DFT results

(101) surface of α-cristobalite SiO2 with 4.9 Q³ silanols/nm², band of the O-H stretch of hydrogen-bonded OH bonded to Hf and Si (one mode per cell) at the reacting site before the step O-HfCl3* + O → O-HfOCl2* + Cl (earlier: HfCl4 binds at O-H and loses Cl as HCl), 1.6 nm² per periodic cell
functional: rev-vdW-DF2
remark: such values missed their lab check in r2SCAN+rVV10
ω_harm: 3392 1/cm